r²SCAN+rVV10 run on (2×2) phase of fcc-site O on Ir(111) at 1/4 ML coverage, Si atom (bonded to 4 Cl) of intact adsorbed SiCl4, coverage 0.98 per nm² (remark: at best metastable, as a reacted form is lower) finished: length of the shortest silicon–chlorine bond = 2.01 Å, maximum bond distance r_max(Si–Cl) = 2.07 Å, perpendicular height above the outermost heavy atom of the adsorbate-free substrate = 2.8 Å
r²SCAN+rVV10 run on O-precovered Ru(0001) (0.25 ML, hcp sites, 2×2), Si atom (in Cl2Si; bonded to 2 Cl, and to O and Ru of the surface) of reacted SiCl4 (split into Cl2Si (on O and Ru) and 2 × Cl (on Ru)), coverage 0.99 per nm² (remark: other products may be lower) finished: length of the shortest silicon–chlorine bond = 2.04 Å, maximum bond distance r_max(Si–Cl) = 2.21 Å, adsorbate–substrate bond distance d(Si–O) = 1.65 Å, adsorbate–substrate bond distance d(Si–Ru) = 2.32 Å, perpendicular height above the outermost heavy atom of the adsorbate-free substrate = 0.9 Å
r²SCAN+rVV10 run on β-Si3N4(0001) (6.0 NH2/nm², 6.0 NH/nm²), Si atom (bonded to 3 Cl and Si) of intact adsorbed Si2Cl6, coverage 0.67 per nm² finished: length of the shortest silicon–chlorine bond = 2.04 Å, maximum bond distance r_max(Si–Cl) = 2.07 Å, d(Si–Si) = 2.37 Å, perpendicular height above the outermost heavy atom of the adsorbate-free substrate = 3.1 Å
r²SCAN+rVV10 run on clean C54-TiSi2(001) slab, Si atom (bonded to 3 Cl and Si) of intact adsorbed Si2Cl6, coverage 0.64 per nm² (remark: the thin slab distorts; the surface is metastable, as it has a lower form; partly dissociated, with a bond stretched by over 18%; at best metastable, as a reacted form is lower; a bond of the surface opens) finished: length of the shortest silicon–chlorine bond = 2.05 Å, maximum bond distance r_max(Si–Cl) = 2.17 Å, d(Si–Si) = 2.44 Å, perpendicular height above the outermost heavy atom of the adsorbate-free substrate = 3.3 Å
r²SCAN+rVV10 run on OH-terminated amorphous SiO2 (4.1 OH nm⁻²), Si atom (in Cl2Si; bonded to 2 Cl, and to O and Si of the surface) of reacted SiCl2 (inserted into a surface Si-O bond), coverage 0.69 per nm² (remark: one small patch, and a learned potential made the glass; the surface is metastable, as it has a lower form; other products may be lower) finished: length of the shortest silicon–chlorine bond = 2.04 Å, maximum bond distance r_max(Si–Cl) = 2.05 Å, adsorbate–substrate bond distance d(Si–O) = 1.64 Å, silicon–silicon bond length to the surface = 2.40 Å, perpendicular height above the outermost heavy atom of the adsorbate-free substrate = -1.2 Å